First-principles data

r2SCAN run on Sc3CoIn2 (P4/mmm) finished: net spin moment = 0.1 μB per atom